Calculations on thermal ALD of NiSi on Ni/Si-terminated NiSi(010) (axes b < a < c) from Ni(Me-amd)2, then SiH2Cl2 (doses: 10 Pa for 2 s then 100 Pa for 10 s, with 5 s purges, Me-amd: N,N'-dimethylacetamidinate) with a mean-field microkinetic model on rev-vdW-DF2 (worse than guessing on published processes) (remark: this model missed its lab check; growth from the precursor alone may be false; the precursor already loosens a ligand as it lands; the model has no sink for the precursor's carbon, so any that stays limits growth; some by-products' volatility is assumed; saturation is unsure, as dense layers rebuild the surface; by-products leave only because the model's crowding weakens their binding; unlimited, CVD-like growth from an endless supply of gas, with solid C favoured; the amount may depend on the film's assumed reach) yield a net Ni loading per cycle at T = 200 °C of 11 atoms/nm² and a net Si loading per cycle at T = 200 °C of 11 atoms/nm². With a mean-field microkinetic model on optB88-vdW//rev-vdW-DF2 (worse than guessing on published processes), we obtain for thermal ALD of Ni on Ni(111) from NiCl2, then B2H6 (doses: 10 Pa for 2 s then 100 Pa for 10 s, with 5 s purges) (remark: this model missed its lab check; growth may be false or begin too cold, as the functionals may put it too far downhill; saturation is unsure, as dense layers rebuild the surface; unlimited, CVD-like growth from an endless supply of gas, with solid NiCl2 favoured; growth counts as unlimited only by its amount, and may be saturated) a net Ni loading per cycle at T = 200 °C of 36 atoms/nm² and a net Ni loading per cycle at T = 300 °C of 38 atoms/nm².